Calculated properties

rev-vdW-DF2 run on reaction HfBr₄(g) + 3/2 SiH₃Cl(g) → HfSi(s) + 1/2 SiHCl₃(g) + 4 HBr(g) (remark: this method missed its lab check, putting depositions too far uphill) finished: ΔE_rxn (electronic) = 3.62 eV, reaction free energy at 200 °C with each gas at 1 bar = 2.45 eV, reaction free energy at 300 °C with each gas at 1 bar = 2.22 eV, reaction free energy at 400 °C with each gas at 1 bar = 2.01 eV
a collision-limit estimate on CCSD(T)//PBE0-D3(BJ) run on gas-phase reaction VCl3(NEt2) → VCl3 + NEt2 (remark: not checked against measurements; the program warned about an electronic state) finished: upper bound on log10(k∞/s⁻¹) at 200 °C = -13.3, upper bound on log10(k∞/s⁻¹) at 300 °C = -7.6, upper bound on log10(k∞/s⁻¹) at 400 °C = -3.6
HSE06 run on monoclinic gallium oxide, nitrogen on the oxygen site adjacent to a gallium vacancy (NO–VGa), CN(Ga site) = 4 O at 1.84 Å on average, CN(O site) = 3 Ga at 1.87 Å on average, total moment 2 μ_B in the 0 charge state and 1 μ_B in the -1 charge state (remark: one charge is never the lowest (negative U); such energies were too low in their lab check) finished: vertical photoionisation energy for electron release from charge state -1 = 2.87 eV
r2SCAN run on diffusion of the pair of substitutional O and a vacancy on N sites along the Σ5 (001) twist grain boundary in rock-salt TiN (remark: not checked against measurements) finished: E_segr vs the same defect in bulk TiN (<0 = bound) = -1.83 eV
LAK on r²SCAN geometries run on a-InGaZnO (In:Ga:Zn = 1:3:2), O atom (bonded to 2 Ga and 2 Zn; 3.33 Å from the defect) at an O vacancy (charge 0; the missing O was bonded to 2 Ga and 2 Zn; nearest metals Zn at 1.5 Å, Ga at 1.5 Å, Zn at 2.3 Å, Ga at 2.3 Å and Ga at 3.5 Å) (remark: such values missed their lab check; a learned potential made the glass) finished: ¹⁷O quadrupolar coupling constant C_Q = 2.19 MHz
LAK ΔSCF on r²SCAN geometries run on InGaZnO₄ in the amorphous phase, Zn atom (neighbours O at 1.96, 2.00 and 2.03 Å; H at 1.57 Å; nearest metal Zn at 2.72 Å; 1.57 Å from the defect) at an O vacancy with one H 2.3 Å away (charge +1; as H on metal; the missing O was bonded to 1 In, 1 Ga and 2 Zn; the metals nearest to the vacant site are Ga at 2.0 Å, Zn at 2.2 Å, Zn at 2.4 Å, In at 3.0 Å and Ga at 3.1 Å) (remark: not checked against measurements; a learned potential made the glass; without the cell's charged background, about 0.2 eV higher per unit of positive charge) finished: XPS chemical shift ΔEb of the Zn 2p level relative to its mean in the defect-free film = 0.07 eV
HSE06 run on Cl at a regular As–As bond near the interface of Al₂O₃ on In₀.₅Ga₀.₅As(001) with an As-terminated surface, 1.2 Å deep in In₀.₅Ga₀.₅As, interface 1, top As-terminated In₀.₅Ga₀.₅As(001)/Al₂O₃ interface (remark: one site in one model) finished: integrated spin density in charge state +2 = 1 μ_B, shortest interatomic distance from the Cl atom to a bonded neighbour, As, charge state +2 = 2.270 Å, partial charge of the chlorine atom from intrinsic atomic orbitals, charge state +2 = -0.19 e, max. Hirshfeld spin per atom (As, q = +2) = 0.68 μ_B
HSE06 on r²SCAN geometries run on amorphous In-Zn oxide (In:Zn = 2:1), O atom (bonded to 4 In; 3.92 Å from the defect) at an O vacancy holding one H (charge -1; as H on metal; the missing O was bonded to 2 In and 1 Zn; nearest metals In at 1.4 Å, In at 2.0 Å, Zn at 3.1 Å, Zn at 3.2 Å and In at 3.7 Å) (remark: such values missed their lab check; a learned potential made the glass; metals trap two of the electrons, and in HSE06 such forms are almost never as stable as charge +1; includes a lasting rearrangement of the glass) finished: ¹⁷O quadrupolar coupling constant C_Q = 1.38 MHz
ωB97M-V//ωB97X-D3(BJ) run on the gas-phase ion-pair formation e⁻ + Y(NH2)(OEt)2 → Y(OEt)2⁺ + NH2⁻ + e⁻ (remark: not checked against measurements) finished: 0 K thermochemical threshold energy = 8.77 eV
HSE06 on r²SCAN geometries run on amorphous In-Zn-O with In:Zn = 1:5, Zn atom (bonded to 4 O; 2.75 Å from the defect) at an O vacancy (charge +2; the missing O was bonded to 1 In and 3 Zn; nearest metals Zn at 2.4 Å, Zn at 2.5 Å, Zn at 2.7 Å, Zn at 3.1 Å and In at 3.1 Å) (remark: such values missed their lab check; a learned potential made the glass; includes a lasting rearrangement of the glass; the sign means little, as η is near 1) finished: ⁶⁷Zn NQCC (C_Q) = -33.3 MHz
rev-vdW-DF2 run on HCl/NbSi₂(101̄2) (Si termination, SiCl precoverage 3.9 nm⁻²), slab cell with a surface area of 1.53 nm² finished: Cl–H bond length in the adsorbate = 1.30 Å
r²SCAN+rVV10 run on otherwise H-covered Si(110), gain peak (mostly the Si-H stretch of SiH bonded to three Si) in the infrared difference spectrum (after less before, reacting groups only, field normal to the surface, 20 cm-1 line width) of the step Br* + H* → HBr(g) (at two bonded surface atoms (Ge-Br and Ge-H)), 1.3 nm² cell (remark: not checked against measurements; the product may have lower forms) finished: integrated absorption intensity A gained per cell, as for one IR line of equal height = 28 km/mol
optB88-vdW//rev-vdW-DF2 run on Ru(acac)3 on the Si-covered Ru(101̄5) surface (Si coverage 5.9 nm⁻²), 1.69 nm² cell, acac: acetylacetonate (remark: the same calculation in rev-vdW-DF2 missed its lab check on clean surfaces) finished: surface binding energy of the adsorbate, Eb (negative if bound) = -2.00 eV
r²SCAN ΔSCF on HSE06 geometries run on epi-Si₀.₅Ge₀.₅ on (001) Si with no strain relaxation, Ge atom (bonded to 3 Si at 2.37 to 2.41 Å and 1 Ge at 2.44 Å; 3.8 Å from the defect's centre; 4.9 Å into the Si0.5Ge0.5 from the interface) at a Ge vacancy (charge -1; spin moment 1 μB; 2.1 Å into the Si0.5Ge0.5 from the interface) in a stack (remark: atoms' shifts narrowly missed their lab check; one small model of the interface; the mean of any spin-split line) finished: XPS binding-energy shift of Ge 2p from the same atom's defect-free value = -0.31 eV
r2SCAN run on palladium silicide in P6̄2m, no. 189, lithium on the palladium site (LiPd), lowest-energy inequivalent site (remark: not checked against measurements) finished: heat of solution of lithium (references: bulk Li and bulk Pd) = -0.05 eV
r2SCAN run on beta-silicon carbide, interstitial hydrogen adjacent to interstitial hydrogen (Hᵢ–Hᵢ), 3C polytype, charge 0, Cs symmetry, local vibrational mode: the 2nd highest of 5, mainly a stretch of Si-H finished: harmonic vibrational frequency = 2262 cm-1, harmonic frequency with both H atoms of the defect replaced by D = 1621 cm-1, harmonic vibrational frequency with silicon-30 substituted for silicon-28 at a site 1.47 Å from the defect's hydrogen atom = 2261 cm-1
optB88-vdW//rev-vdW-DF2 run on reaction N2H4* → 2 NH2* on Rh(211) precovered with 1.7 (MeCp) per nm², slab cell with a surface area of 1.78 nm² (remark: the same calculation in rev-vdW-DF2 missed its lab check on clean surfaces' barriers; the layer has a lower arrangement that the search missed) finished: Ea from the adsorbed reactant = 0.39 eV, reverse barrier height, Eb,rev, from products at infinite separation on the surface = 2.65 eV
PBEsol on rescaled r²SCAN geometries run on iridium in Fm3̄m, no. 225, brittle cleavage on a (111) plane containing an interstitial hydrogen layer, Γ_H = 15.63 nm⁻² (1 per primitive 2D cell), cell charge q = 0, cleaved between atomic planes spaced by 2.22 Å (remark: not checked against measurements) finished: ideal work of separation to form two relaxed surfaces = 1.893 J/m2
PBEsol on r²SCAN+rVV10 geometries run on capacitor stack at 0 V (film: wurtzite Al₀.₈₆B₀.₁₄N (0001), both electrodes: Ru (0001)), t = 8 cation layers, cation-ordered alloy (minority species in zigzag chains), Ru (hcp) strained to lattice-match the film, monodomain state (remark: not checked against measurements; an interface reacted) finished: out-of-plane internal field E_int in the film (positive if parallel to the polarization) = 3.7 MV/cm
transition-state theory on r²SCAN+rVV10 run on amorphous SiO2 of ordinary density, built by bond switching, reaction Si-O + HBr → Si-Br + H-O of one molecule with one Si-O bond, at one 1.63 Å bond picked for a low product, with the attacked Si bonded to 4 O, and the leaving O to 2 Si at an angle of 133° to the bond (remark: not checked against measurements; the glass is a bond-switching model; rough, as the saddle's unstable mode wasn't resolved; no tunnelling or back reaction) finished: log10 of the attempt frequency in s⁻¹ at 25 °C, including the zero-point energy factor = 11.2, log10 of the rate constant in s⁻¹ from the pre-reaction complex at 400 °C = 3.2, log10 of the number of reactions per bond per second at 400 °C when equilibrated with the gas at 1 bar = -0.3, log10 of the attempt frequency in s⁻¹ at 400 °C, including the zero-point energy factor = 11.4, log10 of the rate constant in s⁻¹ from the pre-reaction complex at 900 °C = 6.7, log10 of the number of reactions per bond per second at 900 °C when equilibrated with the gas at 1 bar = 2.1
RPBE on r²SCAN geometries run on Al₃Ru₂ in I4/mmm, no. 139, gallium diffusion via vacancies, Al-site substitutional–vacancy pair, vacancy also on the Al site (remark: not checked against measurements; an upper bound; activation energies built on it missed their lab check) finished: in-plane migration barrier, (001) plane = 0.82 eV, upper limit on the migration energy for diffusion in all three dimensions = 3.09 eV, E_saddle,max (solute hops) − E_min (solute–vacancy pair) = 0.56 eV
r²SCAN+rVV10 run on wurtzite Al0.75Sc0.25N with O on 6.25% of the anion sites and compensating vacancies on 2.08% of the cation sites, (0001) film at +1% biaxial strain, one quasi-random Al35Sc12N45O3 cell, uniform polarization reversal through the layered hexagonal structure finished: volume per cation at the transition state = 20.23 Å3, c/a (TS) = 1.357, theoretical Eg (at the transition state) = 2.27 eV
LAK on r²SCAN geometries run on amorphous Ga-Zn-O with Ga:Zn = 1:5, Zn atom (bonded to 4 O and 1 H; to 4 O without the defect; 2.23 Å from the defect) at an O vacancy holding one H (charge -1; as H on metal; the missing O was bonded to 2 Ga and 1 Zn; nearest metals Ga at 1.4 Å, Ga at 1.6 Å, Zn at 1.7 Å, Zn at 3.2 Å and Zn at 3.3 Å) (remark: such values missed their lab check; a learned potential made the glass; it may ionize in a larger cell; metals trap two of the electrons, and in HSE06 such forms are almost never as stable as charge +1) finished: ⁶⁷Zn NQCC (C_Q) = 18.7 MHz
HSE06 on r²SCAN geometries run on MgZnO₂ (Pmc21) with 12.5% of the Mg sites occupied by Al (2.6×10²¹ cm⁻³), neutral dopants arranged periodically in an ordered alloy, fixed undoped r2SCAN cell, without spin-orbit interaction (remark: not checked against measurements) finished: EF relative to the CB edge = 1.677 eV